{"compound": "Cl⁺ fragment ion production via e⁻ + SiCl3(NH3) → SiCl2(NH3) + Cl⁺ + 2e⁻ in the gas phase", "method": "CCSD(T)//ωB97X-D3(BJ)", "remark": "not checked against measurements", "0 K thermochemical threshold energy [eV]": 15.10}
{"compound": "the gas-phase dissociative ionization e⁻ + SeH(NCO) → Se(NCO) + H⁺ + 2 e⁻", "method": "ωB97M-V//ωB97X-D3(BJ)", "remark": "not checked against measurements", "0 K thermochemical threshold energy [eV]": 16.40}
{"compound": "gas-phase ion-pair formation e⁻ + SnCl(OMe) → Sn(OMe)⁺ + Cl⁻ + e⁻", "method": "B2GP-PLYP-D3(BJ)//ωB97X-D3(BJ)", "remark": "not checked against measurements", "0 K thermochemical threshold energy [eV]": 7.00}
{"compound": "O⁻ production by DEA to gas-phase PdOCl with PdCl as the neutral fragment", "method": "PBE0-D3(BJ)//ωB97X-D3(BJ)", "remark": "not checked against measurements", "0 K thermochemical threshold energy [eV]": 1.18}